{"formula": "α-Ga2O3", "case": "Ni_Ga, charge state -1, 2 unpaired electrons", "xc": "r²SCAN", "Ni displacement from the ideal lattice site [Å]": 0.03}